DFT results

- Ti2MoCu (P4/mmm), spin-orbit: if heavy: isotropic Eliashberg theory in r2SCAN superconducting transition temperature from isotropic Eliashberg theory 3.6 K
- monoclinic WV2O8 (No. 8): HSE06 computed band gap 2.60 eV
- rhombohedral NaSbTe2 (No. 166): HSE06, on the structure from r2SCAN+rVV10, of the electrons alone, at long wavelengths birefringence at the HSE06 level 1.351, HSE06 refractive index 3.749
- rhombohedral Ir3OsYCa (No. 160), spin-orbit: if heavy: Eliashberg theory (on r2SCAN's linear response, with PBEsol's spin-orbit correction) r2SCAN-based isotropic Migdal–Eliashberg critical temperature corrected for spin-orbit interaction where applicable 6.8 K, r2SCAN superconducting critical temperature from the anisotropic Eliashberg equations with any spin–orbit coupling (SOC) correction applied 7.4 K, EPC constant λ 0.96, logarithmically averaged phonon energy ħω_log 10.7 meV, Sommerfeld coefficient γ (r2SCAN, SOC-corrected where applicable) 20.82 mJ/(mol K²), clean-limit London penetration depth (r2SCAN, with any spin-orbit correction) 93 nm
- cubic Ti4ON3 (No. 221): r²SCAN mean atomic volume 9.5 Å3/atom
- tetragonal CuCaO2 (No. 123), temperature: 300: Boltzmann equation in PET-OMat, on a structure that the potential relaxed and DFT didn't orientationally averaged κph at T = 300 K from the BTE with MLIP force constants 6.88 W m⁻¹ K⁻¹, MLIP-BTE lattice thermal conductivity κL in the best-conducting direction at 300 K 8.25 W m⁻¹ K⁻¹, lowest directional lattice thermal conductivity at 300 K from the Boltzmann transport equation with a machine-learning interatomic potential 4.15 W m⁻¹ K⁻¹, ratio of largest to smallest principal lattice thermal conductivity at 300 K from the phonon Boltzmann equation with a machine-learnt potential 1.99, directionally averaged lattice thermal conductivity κL of the isotopically pure crystal at 300 K from the phonon BTE with an ML potential 6.95 W m⁻¹ K⁻¹, average phonon broadening relative to mode frequency at 300 K from the BTE with a machine-learning force field 4.80 %
- CuTi2O5 (C2/c): Boltzmann equation in r2SCAN+U (remark: without scattering by spins) κL,max/κL,min at 300 K from the r²SCAN+U phonon BTE 1.41, r2SCAN+U BTE phonon thermal conductivity κph in the direction of poorest heat conduction at 300 K 4.77 W m⁻¹ K⁻¹, κl,avg at T = 300 K from r²SCAN+U 5.40 W m⁻¹ K⁻¹
- cubic ZnCoLi2H6 (No. 225): PBEsol shear modulus μ 37 GPa, Young's modulus E 96 GPa